Q: What does r²SCAN give for nitrogen trapped by the titanium vacancy in cubic RuTi (space group Pm-3m) (N adjacent to 1 Ru and 4 Ti, one Ru_Ti antisite formed by Ru vacating its own site)?
A: The vibrational energy ħω of N in the fixed host (lowest of three modes) is 66 meV, the vibrational energy ħω of N in the fixed host (middle of three modes) is 70 meV and the vibrational energy ħω of N in the fixed host (highest of three modes) is 72 meV.